Computed values

crystal  space group  system  theory  volume [Å³ per atom]
NbMoWAl  P4/mmm, No. 123  m/n superlattice, m = 2, n = 2  r²SCAN+SOC  16.0
Ba₄Hg₃Ga  Pmm2, No. 25  -  r²SCAN+D3(BJ)-ATM  36.5
ScSbIn₂O₆  R3, No. 146  m/n superlattice, m = 1, n = 1  MACE-MPA-0 (machine-learned potential)  13.5
Y2Co3RuSi2Ge2  Pm  2 + 2 superlattice  GGA-PBEsol  15.3